First-principles data

C19H12BrN3O2 (P-1) / r2SCAN+rVV10 / 2p orbital population per N atom (occupied states) 2.9 / band center ε_2p − E_VBM of occupied N states -5.77 eV / 4p orbital population per Br atom (occupied states) 5.0 / band center ε_4p − E_VBM of occupied Br states -2.76 eV
NaGeTaO5 (C2/c) / r2SCAN / 4s orbital population per Ge atom (occupied states) 0.5 / band center ε_4s − E_VBM of occupied Ge states -6.95 eV / 4p orbital population per Ge atom (occupied states) 0.9 / band center ε_4p − E_VBM of occupied Ge states -3.89 eV / 5d orbital population per Ta atom (occupied states) 2.3 / band center ε_5d − E_VBM of occupied Ta states -3.43 eV